DFT results

tetragonal CsMn2P2 in I4/mmm, neutral V_P, supercell size: 25 atoms, reference: pure elements
functional: vdW-DF
remark: doubtful: it includes the strain energy of another functional's geometry
formation energy: 2.9 eV